Computed values

α-cristobalite SiO2(101) with 4.9 single silanols per nm², band of the bend of OH bonded to Hf (the higher in wavenumber of 2 such; one mode per cell) at the reacting site before the step O-HfCl(OH)2* + H2O → O-Hf(OH)3* + HCl (earlier: HfCl4 binds at O-H and loses Cl as HCl, then H2O replaces the grafted group's Cl with OH, releasing HCl (twice)), 1.6 nm² cell / rev-vdW-DF2 (remark: not checked against measurements; less sure, as it couples to atoms that were held) / infrared intensity per cell for polarization perpendicular to the surface: 3.4 km/mol